Simulation summary

HSE06 run on Cs1 Cu1 Se1 (Cmcm), (100) surface plane, 5.4 Å thick film finished: calculated band gap Eg = 2.2 eV